DFT results

crystal & system & theory & remark & result \\
\hline
an extra Mg atom in amorphous TaC & relaxed from the largest voids, mean over sites & PBEsol on r2SCAN geometries & the same calculation in r2SCAN missed its lab check; a learned potential made the glass; an estimate, as the glass settled further at some sites; the glass settled further at some sites; other atoms move most in some hops; single hops understate the barrier to diffusion & E$_{sol}$ at the TS of the minimum-barrier hop (vs. bulk Mg) 1.14 eV \\
Pd interstitial in a-WN & inserted into the largest voids, then relaxed, average over sites & RPBE on r2SCAN geometries & the same calculation in r2SCAN missed its lab check; a learned potential made the glass; an estimate, as the glass settled further at some sites; the glass settled further at some sites; other atoms move most in some hops; single hops understate the barrier to diffusion & E$_{sol}$ at the TS of the minimum-barrier hop (vs. bulk Pd) 2.42 eV \\
Pt interstitial in a-Ta$_{2}$N & inserted into the largest voids, then relaxed, average over sites & PBEsol on r2SCAN geometries & the same calculation in r2SCAN missed its lab check; a learned potential made the glass; other atoms move most in some hops; some hops don't start from their lowest state; an estimate, as the glass settled further at some sites; single hops understate the barrier to diffusion & E$_{sol}$ at the TS of the minimum-barrier hop (vs. bulk Pt) 1.21 eV \\
Sn interstitial in a-Ti$_{37}$Al$_{27}$C$_{36}$ & inserted into the largest voids, then relaxed, average over sites & RPBE on r2SCAN geometries & the same calculation in r2SCAN missed its lab check; a learned potential made the glass; other atoms move most in some hops; an estimate, as the glass settled further at some sites; some hops don't start from their lowest state; single hops understate the barrier to diffusion & E$_{sol}$ at the TS of the minimum-barrier hop (vs. bulk Sn) 2.59 eV \\